Calculated properties

SrMgNi(PO4)2 in P-1, at 300 K
functional: r2SCAN+U
cutoff frequency for 50% of the phonon heat transport: 60 1/cm
cutoff frequency for 90% of the phonon heat transport: 168 1/cm

WP2O7 in Pa-3
functional: r2SCAN+U
remark: has imaginary modes; without LO-TO splitting
highest Γ-point phonon frequency: 1307 1/cm

ErAlGe in Cmcm
functional: r2SCAN+SOC
remark: The undoped crystal's own electrons and holes change the coefficient by 10 μV/K or more up to 10²¹ per cm³ at 300 K, up to 10²¹ at 600 K and up to 10²¹ at 900 K, and the second set's often at heavier doping and lower temperature too. Those values hang on the overlap, and on giving electrons and holes the same relaxation time. r2SCAN can close a real gap
intrinsic Seebeck coefficient along the a axis at room temperature: 13 uV/K
intrinsic Seebeck coefficient along the a axis at 600 K: 21 uV/K
intrinsic Seebeck coefficient along the a axis at 900 K: 26 uV/K
Seebeck coefficient Sb of the undoped material at room temperature: 6 uV/K
Seebeck coefficient Sb of the undoped material at 600 K: 11 uV/K
Seebeck coefficient Sb of the undoped material at 900 K: 15 uV/K

lithium scandium diphosphate (LiScP2O7) in P2_1
functional: r²SCAN
highest lattice vibrational frequency: 1260 1/cm
highest LO phonon frequency at Γ: 1258 1/cm
mean phonon frequency: 507 1/cm
Debye temperature from the mean phonon frequency: 973 K
largest phonon DOS gap: 152 1/cm
zero-point vibrational energy: 94.4 meV atom⁻¹

Ag2SnTeS2 in Imm2
functional: r2SCAN and r2SCAN+rVV10
static relative permittivity: 12.3

Pb in Fm-3m
functional: r²SCAN
room-temperature resistivity: 18.0 uOhm cm
lab value: resistivity 20 μΩ cm (fcc, 293 K)

LaAu2(SO4)4 in C2/m
functional: r²SCAN
highest lattice vibrational frequency: 1311 1/cm
highest LO phonon frequency at Γ: 1273 1/cm
mean phonon frequency: 490 1/cm
Debye temperature from the mean phonon frequency: 940 K
largest phonon DOS gap: 192 1/cm
zero-point vibrational energy: 91.2 meV atom⁻¹

Ba3Hf2VO9 in C2/m
functional: r2SCAN+U
constant-volume specific heat (Cv, 298 K): 0.320 J g⁻¹ K⁻¹

NiAu2F8 in P2_1/c
functional: r2SCAN+U
highest lattice vibrational frequency: 648 1/cm
mean phonon frequency: 283 1/cm
Debye temperature from the mean phonon frequency: 544 K
largest phonon DOS gap: 140 1/cm
zero-point vibrational energy: 52.7 meV atom⁻¹
constant-volume specific heat (Cv, 298 K): 0.376 J g⁻¹ K⁻¹

InSiO3 in P-31m
functional: r²SCAN
In-projected ⟨ωph⟩: 159 1/cm
Si-projected ⟨ωph⟩: 515 1/cm
O-projected ⟨ωph⟩: 546 1/cm

ordered Mg0.5Zn0.5Se in I-42d
functional: r2SCAN and r2SCAN+rVV10
static relative permittivity: 7.9

In4GeSb2Te in I-42m, 300 K
functional: r2SCAN+rVV10
cubic anharmonic force as a percentage of the harmonic force at classical thermal displacements: 19
four-phonon percentage of the total scattering rate of heat-carrying phonons: 20
coherences' conductivity κC as a percentage of total lattice thermal conductivity: 2

YAsP4 in P2_1/m
functional: r²SCAN
average self-force constant of Y: 119 N/m
average self-force constant of As: 153 N/m
average self-force constant of P: 202 N/m

Nd2(C3H2O6)3·6H2O in R32
functional: r2SCAN+rVV10
highest lattice vibrational frequency: 3609 1/cm
highest LO phonon frequency at Γ: 3609 1/cm
mean phonon frequency: 955 1/cm
Debye temperature from the mean phonon frequency: 1832 K
largest phonon DOS gap: 1224 1/cm
zero-point vibrational energy: 177.6 meV atom⁻¹

Na2Pd3O4 in Immm
functional: r²SCAN
remark: without LO-TO splitting
highest Γ-point phonon frequency: 575 1/cm

NaGaCl4 in P212121
functional: r2SCAN+rVV10
square root of the a-axis mean-square displacement of Cl at 298 K: 0.165 Å
square root of the b-axis mean-square displacement of Cl at 298 K: 0.172 Å
rms displacement of Cl along c at 298 K: 0.173 Å